[r2SCAN ΔSCF on r2SCAN+rVV10 geometries] bare Mo(110) slab, Cl atom (bonded to Ta, and to 2 Mo of the surface; one of 2 alike) of intact adsorbed TaCl5, coverage = 0.89/nm2 (remark: not checked against measurements; at best metastable, as a reacted form is lower): ΔEB(Cl 2p3/2) vs. TaCl₅(g) (Cl bound to Ta, 2.27 Å from its heavy neighbor) after adding the work function Φ of the adsorbate-free surface = -2.46 eV, initial-state part of the Cl 2p3/2 shift (relative to Cl bonded to Ta in gaseous TaCl5, 2.27 Å from its heavy neighbour, after adding the adsorbate-free surface's work function) = 0.12 eV, final-state (screening) part of the Cl 2p3/2 shift (relative to Cl bonded to Ta in gaseous TaCl5, 2.27 Å from its heavy neighbour, after adding the adsorbate-free surface's work function) = -2.58 eV
[r2SCAN meta-GGA] baddeleyite (O₂Zr), Mg(Zr) defect, q = -2: shortest Mg–O interatomic distance = 2.03 Å, Mg–O stretching force constant for the nearest O atom = 3.0 eV/Å², interatomic distance r_Mg–O (2nd nearest O) = 2.09 Å, radial Mg–O force constant kr (2nd closest neighbouring O atom) = 1.2 eV/Å², 3rd shortest Mg–O interatomic distance = 2.15 Å, k_stretch(Mg–O) for the 3rd nearest O = 0.4 eV/Å²
[r2SCAN on r2SCAN+rVV10 geometries] Ir(111) with a quarter monolayer of O adsorbed at fcc hollows in a (2×2) pattern, Si atom (in C6H14NSi; bonded to N, and to O and 2 Ir of the surface) of reacted SiH3(NiPr2) (split into C6H14NSi (on Ir and O), 2 × H (on Ir) and OH (with O from the slab, with no bond to the surface)), coverage = 0.98/nm2 (remark: other products may be lower): ground-state Bader charge of Si = 2.57 e, Bader atomic charge q(Si) in the core-hole final state, hole charge counted = 1.82 e, number of electrons gained by the adsorbate on core-hole formation from Bader analysis, which overestimates the charge transfer = 1.58
[PBEsol on HSE06 geometries] diamond cubic Si [Fd3̄m, no. 227], V(Si)–Ge(Si) center, charge -1, spin 3/2, about C3v symmetry, nucleus: Si with 3 Si at 2.36 to 2.37 Å, with the most spin, mean of 3 alike (remark: the ground state is unsure): atomic spin population (Voronoi partitioning) = 0.363 electrons
[scalar-relativistic CCSD(T)] an isolated pair of neutral Ti and Mo atoms, lowest electronic state found, classical scattering by the repulsive part of the potential, by centre-of-mass energy (remark: not checked against measurements): elastic momentum-transfer cross section Qm at 100 eV = 3.63 Å², elastic momentum-transfer cross section Qm at 300 eV = 2.37 Å², elastic momentum-transfer cross section Qm at 1000 eV = 1.33 Å², elastic momentum-transfer cross section Qm at 3000 eV = 0.666 Å²
[r2SCAN+rVV10] Al_2 cluster on 1L-MoS₂, most stable of the structures adsorbed flat: minimum Al-Al interatomic distance in the cluster = 2.74 Å, closest contact with a surface S atom = 2.45 Å, qB(cluster) = 1.71 e, net spin magnetisation of the cluster by Hirshfeld partitioning = 0.0 μB, cluster–support adhesion energy, E_adh (gas-phase cluster fixed in the adsorbed geometry as reference, positive for binding) = 1.79 eV
[harmonic transition-state theory on r2SCAN+rVV10//rev-vdW-DF2] the reaction BHF2* → BF2* + H* on W(110) (remark: the same calculation in rev-vdW-DF2 missed its lab check on barriers): log10 k_fwd (s⁻¹) at 200 °C = 11.5, log10 k_fwd (s⁻¹) at 300 °C = 11.9, log10 k_fwd (s⁻¹) at 400 °C = 12.2, log10(k_rev/s⁻¹) at 300 °C, per site at unit coverages = 10.7, log10 of the reaction probability per incident gas molecule at 300 °C = 0.0
[CCSD(T)//PBE0-D3(BJ)] gas-phase reaction Hf(NiPr2)(OMe)3 → Hf(OMe)3 + NiPr2 (remark: not checked against measurements): BDE at 298 K = 381.2 kJ/mol